formula  system  method  remark  result
2-atom Ni cluster on clean Ge(100), p(2×2) asymmetric-dimer reconstruction  lowest form found, including any reaction with the surface  rev-vdW-DF2  the same calculation in r2SCAN+rVV10 missed its lab check; an atom lies within the surface; it reacts with the surface, and a lower structure may well be missing; the program warned about an electronic state  cohesive energy per atom of the adsorbed cluster, including its bonding to the surface, vs. free atoms (positive = bound) 4.56 eV
cluster of 4 gold atoms on an octahedrally coordinated (1T) HfS2 monolayer  lowest form found, unreacted with the surface  HSE06+D3(BJ)//r²SCAN+rVV10  the same calculation in r2SCAN+rVV10 missed its lab check  cohesive energy per atom of the adsorbed cluster, including its bonding to the surface, vs. free atoms (positive = bound) 2.13 eV; fragmentation energy, N → 2 + 2 atoms, both fragments adsorbed 1.21 eV
Mo_4 cluster on α-cristobalite SiO2(101) with 4.9 Si-CH3 groups per nm²  lowest form found, unreacted with the surface  HSE06+D3(BJ)//r²SCAN+rVV10  the same calculation in r2SCAN+rVV10 missed its lab check  cohesive energy per atom of the adsorbed cluster, including its bonding to the surface, vs. free atoms (positive = bound) 2.04 eV
Nb_4 on 2D hexagonal BN (monolayer)  lowest form found, unreacted with the surface  rev-vdW-DF2  the same calculation in r2SCAN+rVV10 missed its lab check; the program warned about an electronic state  cohesive energy per atom of the adsorbed cluster, including its bonding to the surface, vs. free atoms (positive = bound) 4.29 eV
a 2-atom Pt cluster on monolayer WSe2  lowest form found, unreacted with the surface  DFT (PBEsol)  the same calculation in r2SCAN+rVV10 missed its lab check; the program warned about an electronic state; the flat form isn't level  cohesive energy per atom of the adsorbed cluster, including its bonding to the surface, vs. free atoms (positive = bound) 3.31 eV
2-atom bismuth cluster on the (111) surface of silicon, each top Si atom capped by one H  lowest form found, unreacted with the surface  HSE06+D3(BJ)//r²SCAN+rVV10  the same calculation in r2SCAN+rVV10 missed its lab check  cohesive energy per atom of the adsorbed cluster, including its bonding to the surface, vs. free atoms (positive = bound) 1.41 eV
supported Co_6 cluster on bare m-HfO2(-111)  lowest form found, unreacted with the surface  HSE06+D3(BJ)//r²SCAN+rVV10  the same calculation in r2SCAN+rVV10 missed its lab check; the program warned about an electronic state; the flat form isn't level  cohesive energy per atom of the adsorbed cluster, including its bonding to the surface, vs. free atoms (positive = bound) 2.50 eV; fragmentation energy, N → 4 + 2 atoms, both fragments adsorbed 1.45 eV
cluster of 5 Pt atoms on Cu(100)  lowest form found, unreacted with the surface  DFT (PBEsol)  the same calculation in r2SCAN+rVV10 missed its lab check; a larger cell may hold a lower, longer shape; the program warned about an electronic state  cohesive energy per atom of the adsorbed cluster, including its bonding to the surface, vs. free atoms (positive = bound) 5.99 eV
a 2-atom Sn cluster on monolayer MoS2  lowest form found, unreacted with the surface  rev-vdW-DF2  the same calculation in r2SCAN+rVV10 missed its lab check; the program warned about an electronic state  cohesive energy per atom of the adsorbed cluster, including its bonding to the surface, vs. free atoms (positive = bound) 2.04 eV
a 3-atom Sn cluster on bare tetragonal W2N(001), of the β-Mo2N type  lowest form found, unreacted with the surface  DFT (PBEsol)  the same calculation in r2SCAN+rVV10 missed its lab check; the program warned about an electronic state; the surface is metastable, as it has a lower form  cohesive energy per atom of the adsorbed cluster, including its bonding to the surface, vs. free atoms (positive = bound) 4.65 eV